When AgCu (space group R-3m) is calculated with DFT-PBEsol, the density of states within about 0.4 eV of the Fermi level is 0.285 states/eV per atom.
We ran DFT-PBEsol on Mg2TiNb2In (space group Cm) (m/n superlattice, m = 2, n = 2) and found that its density of states within about 0.4 eV of the Fermi level is 0.834 states/eV per atom.